DFT results

- orthorhombic OsOF3 (space group Cmcm), nanosheet, 2-layer: HSE06+D3(BJ) (remark: doubtful) electronic density of states near the Fermi level (within about 0.2 eV) 0.117 states/eV per atom
- monoclinic Y3Cu2Zn4(001) surface (space group C2/m), 22.7 Å thick film: r²SCAN electronic density of states near the Fermi level (within about 0.2 eV) 0.755 states/eV per atom
- Ba2MgAu6Al, (11-20) film, about 10 Å thick (on the ordered crystal's own axes), with Pt for the outermost Au: GAM electronic density of states near the Fermi level (within about 0.2 eV) 0.361 states/eV per atom
- hexagonal HfTaB4 (space group P6/mmm): r²SCAN+SOC electronic density of states near the Fermi level (within about 0.2 eV) 0.210 states/eV per atom
- PrSn3, film with its surfaces parallel to the (111) planes, thickness of about 8 Å, with substitution of the outermost Sn by Pb: PBEsol (remark: doubtful) electronic density of states near the Fermi level (within about 0.2 eV) 1.708 states/eV per atom
- hexagonal Hf4InC2As(11-20) surface (space group P-6m2), 8.3 Å thick film: LDA electronic density of states near the Fermi level (within about 0.2 eV) 0.478 states/eV per atom
- orthorhombic CoCuInBi(010) surface (space group Pmc2_1), 5.5 Å thick film: BEEF-vdW electronic density of states near the Fermi level (within about 0.2 eV) 0.599 states/eV per atom, maximum local spin moment 0.718 μ_B
- tetragonal Co8Al(001) surface (space group I4/mmm), 7.0 Å thick film: r²SCAN electronic density of states near the Fermi level (within about 0.2 eV) 0.695 states/eV per atom, spin polarisation in the vicinity of the Fermi level -47.35 %, maximum local spin moment 1.965 μ_B
- cubic MnIrCoAl (space group F-43m): PBEsol+SOC electronic density of states near the Fermi level (within about 0.2 eV) 0.552 states/eV per atom, maximum local spin moment 2.888 μ_B, maximum magnitude of the site-projected orbital moment 0.084 μ_B
- orthorhombic MnNi5(100) surface (space group Cmmm), 5.2 Å thick film: r²SCAN electronic density of states near the Fermi level (within about 0.2 eV) 0.951 states/eV per atom, spin polarisation in the vicinity of the Fermi level -72.01 %, maximum local spin moment 4.089 μ_B
- tetragonal Pd5SnSe2 (space group I4/mmm): r²SCAN+D3(BJ) electronic density of states near the Fermi level (within about 0.2 eV) 0.405 states/eV per atom
- orthorhombic palladium monogermanide: HISS electronic density of states near the Fermi level (within about 0.2 eV) 0.186 states/eV per atom
- monoclinic Zr2SSeTe2 (space group Pm): N12 electronic density of states near the Fermi level (within about 0.2 eV) 0.212 states/eV per atom
- tetragonal YNbSn(100) surface (space group P4/nmm), 6.2 Å thick film: rev-vdW-DF2 (remark: doubtful) electronic density of states near the Fermi level (within about 0.2 eV) 1.235 states/eV per atom
- hexagonal La6AlSb2 (space group P-62m): HSE12 electronic density of states near the Fermi level (within about 0.2 eV) 0.850 states/eV per atom
- trigonal Y3IrAg2(10-10) surface (space group P-3m1), 4.3 Å thick film: vdW-DF3-opt2 electronic density of states near the Fermi level (within about 0.2 eV) 0.896 states/eV per atom
- tetragonal La2AsSe(110) surface (space group P4/mmm), 12.1 Å thick film: r²SCAN (remark: doubtful) electronic density of states near the Fermi level (within about 0.2 eV) 0.328 states/eV per atom
- hexagonal NbAu2(11-20) surface (space group P6/mmm), 4.6 Å thick film: HLE17 (remark: doubtful: the run may have ended in a false, metastable or unconverged electronic or spin state) electronic density of states near the Fermi level (within about 0.2 eV) 1.384 states/eV per atom
- monoclinic IrIn(010) surface (space group C2/m), 4.4 Å thick film: HSE06 electronic density of states near the Fermi level (within about 0.2 eV) 0.509 states/eV per atom
- rhombohedral Ni2TeSe3 (space group R-3m), nanosheet, 1-layer slab: LDA (remark: doubtful) electronic density of states near the Fermi level (within about 0.2 eV) 0.526 states/eV per atom
- tetragonal Ni4Si(110) surface (space group I4/m), 7.7 Å thick film: mBEEF electronic density of states near the Fermi level (within about 0.2 eV) 1.171 states/eV per atom
- AuAg4, (001) film, about 10 Å thick ({100} on the underlying cubic axes), with Li for the outermost Ag: HSE06 electronic density of states near the Fermi level (within about 0.2 eV) 0.310 states/eV per atom
- cubic uranium antimonide(110) surface (space group Pm-3m), 13.0 Å thick film: r²SCAN electronic density of states near the Fermi level (within about 0.2 eV) 0.647 states/eV per atom, spin polarisation in the vicinity of the Fermi level 67.00 %, maximum local spin moment 2.881 μ_B
- monoclinic Hf2VS4Te2 (space group C2/m), nanosheet, 2-layer: r²SCAN+D3(BJ) (remark: doubtful) electronic density of states near the Fermi level (within about 0.2 eV) 0.276 states/eV per atom
- trigonal HfNi3Zn2(10-10) surface (space group P-3m1), 10.8 Å thick film: optPBE-vdW electronic density of states near the Fermi level (within about 0.2 eV) 0.608 states/eV per atom
- tetragonal Sc3RuPt2 (space group P4/mmm): HSE06 electronic density of states near the Fermi level (within about 0.2 eV) 0.305 states/eV per atom
- hexagonal NiCu(10-10) surface (space group P6_3/mmc), 4.3 Å thick film: PBEsol electronic density of states near the Fermi level (within about 0.2 eV) 1.208 states/eV per atom, spin polarisation in the vicinity of the Fermi level -58.71 %, maximum local spin moment 0.476 μ_B
- monoclinic RhAu3Cu4(100) surface (space group C2/m), 6.0 Å thick film: r²SCAN+SOC (remark: doubtful) electronic density of states near the Fermi level (within about 0.2 eV) 0.440 states/eV per atom
- HfMoSn3Se10 (space group Cm), sheet, 2 layers: rVV10 electronic density of states near the Fermi level (within about 0.2 eV) 0.326 states/eV per atom
- rhombohedral RhCu5 (space group R32): GAM electronic density of states near the Fermi level (within about 0.2 eV) 0.427 states/eV per atom
- orthorhombic ZrSnSe4 (space group Pmn2_1), nanosheet, 1-layer slab: optB88-vdW electronic density of states near the Fermi level (within about 0.2 eV) 0.251 states/eV per atom
- cubic MnRuNiAl (space group F-43m): HSE06 electronic density of states near the Fermi level (within about 0.2 eV) 0.321 states/eV per atom, spin polarisation in the vicinity of the Fermi level 35.00 %, maximum local spin moment 3.900 μ_B